Simulation summary

trigonal BiSrRbCl₆ [P-31c]; r²SCAN+rVV10; hole effective mass in the ab plane 24 m₀; hole effective mass along [001] 30 m₀
monoclinic MnH₂S₂O₈ [P2₁/c]; r²SCAN+U; hole effective mass along the a axis 3.7 m₀
hexagonal BiAgO₂ [P6₃/mmc]; DFT (r2SCAN); hole effective mass in the ab plane 1.6 m₀; hole effective mass along [001] 0.89 m₀
orthorhombic TcNiTlF₆ [Imma]; r²SCAN+U; hole effective mass along the a axis 9.4 m₀; hole effective mass along [001] 45 m₀
orthorhombic Lu₂SeS₂ [Immm]; r²SCAN+rVV10; hole effective mass along the a axis 0.47 m₀; hole effective mass along [001] 0.47 m₀; hole effective mass along the b axis 1.4 m₀
orthorhombic TaYEu₂O₇ [Cmcm]; DFT (r2SCAN); hole effective mass along the a axis 3.3 m₀; hole effective mass along the b axis 4.2 m₀; hole effective mass along [001] 4.4 m₀
orthorhombic HfCdCsF₇ [Cmcm]; DFT (r2SCAN); hole effective mass along the a axis 4.4 m₀; hole effective mass along the b axis 21 m₀
tetragonal Ba₂GeSb₄S₁₀ [P4₂/mbc]; r²SCAN+rVV10; hole effective mass in the ab plane 1.3 m₀; hole effective mass along [001] 0.81 m₀
triclinic C₆H₁₄ClNO₃Zn [P-1]; r²SCAN+rVV10; effective hole mass along a direction tilted 4° from the c axis 1.5 m₀; mh* (13° from b) 25 m₀; hole effective mass mh* at 12° from the (100) normal 47 m₀
tetragonal NiPr₂O₄ [I4/mmm]; r²SCAN+U; hole effective mass in the ab plane 0.66 m₀
monoclinic PbNi₃P₄O₁₄ [P2₁/c]; r²SCAN+U; effective hole mass along a direction tilted 3° from the c axis 6.6 m₀; hole effective mass along the b axis 14 m₀
rhombohedral NpSm₃Rb₄S₈ [R-3m]; r²SCAN+rVV10; hole effective mass in the ab plane 1.5 m₀; hole effective mass along [001] 27 m₀